## (001) Ba1 Ge3 Sr1 surface (Cmcm), film 10.5 angstroms in thickness
HSE results
E_vac − EF: 2.9 eV